Simulation summary

r2SCAN predicts that bilayer perovskite Sr<sub>3</sub>Rh<sub>2</sub>O<sub>7</sub> has a density of electronic states at ε<sub>F</sub> of 0.37 per eV per atom. r2SCAN predicts that NbAu<sub>3</sub>Zn<sub>2</sub> (space group P4/mmm, tetragonal) has a density of electronic states at ε<sub>F</sub> of 0.37 per eV per atom. r2SCAN predicts that Ni<sub>2</sub>Ge<sub>3</sub> (space group Pnma, orthorhombic) has a density of electronic states at ε<sub>F</sub> of 0.21 per eV per atom. r2SCAN predicts that Ag4Au7Zn (space group P-1) has a density of electronic states at ε<sub>F</sub> of 0.27 per eV per atom. r2SCAN gives LaMg2Ag3 (space group P4/mmm) a density of electronic states at ε<sub>F</sub> of 0.51 per eV per atom. r2SCAN predicts that Sr<sub>2</sub>Pd<sub>4</sub>PtSb<sub>3</sub> (space group P-4m2, tetragonal) has a density of electronic states at ε<sub>F</sub> of 0.52 per eV per atom. r2SCAN gives LaAg<sub>8</sub>In<sub>3</sub> (space group P3m1, trigonal) a density of electronic states at ε<sub>F</sub> of 0.27 per eV per atom. r2SCAN predicts that Sc<sub>4</sub>RhZn<sub>2</sub>Ga (space group R-3m, rhombohedral) has a density of electronic states at ε<sub>F</sub> of 0.55 per eV per atom. r2SCAN predicts that YNiCu<sub>11</sub> (space group C2/m, monoclinic) has a density of electronic states at ε<sub>F</sub> of 0.38 per eV per atom. r2SCAN predicts that tetragonal Rh<sub>2</sub>CoSb has a density of electronic states at ε<sub>F</sub> of 0.30 per eV per atom. r2SCAN gives Y<sub>2</sub>CoRhGa<sub>4</sub> (space group Amm2, orthorhombic) a density of electronic states at ε<sub>F</sub> of 0.64 per eV per atom. r2SCAN predicts that Ti<sub>2</sub>CrGa (space group P4/mmm, tetragonal) has a density of electronic states at ε<sub>F</sub> of 0.39 per eV per atom. r2SCAN predicts that Y<sub>3</sub>RhIn<sub>5</sub> (space group P-62m, hexagonal) has a density of electronic states at ε<sub>F</sub> of 0.32 per eV per atom. r2SCAN predicts that W3Rh3Pt2 (space group Pmmm) has a density of electronic states at ε<sub>F</sub> of 0.58 per eV per atom. r2SCAN gives LaMg<sub>2</sub>GaN (space group Cmcm, orthorhombic) a density of electronic states at ε<sub>F</sub> of 0.19 per eV per atom. r2SCAN predicts that Rh<sub>2</sub>CuSb (space group I4/mmm, tetragonal) has a density of electronic states at ε<sub>F</sub> of 0.32 per eV per atom.